Simulation summary

lithium lanthanum antimonide (Li₃LaSb₂) in P3̄m1, No. 164 by r2SCAN => CV per unit volume at 298 K (r²SCAN, harmonic) 1.63 MJ/(m³·K)